First-principles data

According to PBEsol on r2SCAN geometries, the recoil ejection of F from the surface of amorphous HfO2 with 6.7 OH per nm², then modified (added HF: 0.8 per nm²) (outward normal impulse on the fluorine atom, bound to 1 surface hafnium atom and recessed 0.48 Å from the highest atom, 1.19 nm² simulation cell at 0 K) (remark: not checked against measurements; a learned potential made the glass) has an unrelaxed removal energy of neutral F (all atoms fixed) of 7.61 eV.
According to r2SCAN+rVV10 on r2SCAN geometries, the recoil ejection of SiCl from the surface of Si(100)-(2×1):H surface (one H per dimer atom) after substitution of Cl for H at 1.7 sites/nm² (recoil group: whole SiCl, direction: outward normal, Si-Si bonds to surface: 3, depth of group's Si below highest atom: 1.95 Å, cell: 1.18 nm², temperature: 0 K) (remark: the same calculation in r2SCAN missed its lab check on differences between elements' cohesive energies) has an energy to remove a neutral SiCl fragment to infinity without any relaxation of 6.54 eV.